| Crystal | Symmetry | System | Functional | Average volume per atom [Å³ per atom] |
|---|---|---|---|---|
| SrPtSn2Si | I4mm | - | HSE | 23.3 |
| Ca3SeSi3 | Cmmm, orthorhombic | - | r²SCAN | 31.6 |
| ordered Si0.5Ge0.25Sn0.25 | R3m, rhombohedral | +2.4% biaxial strain parallel to (0001) | GGA-PBEsol | 24.8 |
| WTaGe2Si2 | Cmmm, orthorhombic | - | MS-PBEl | 14.7 |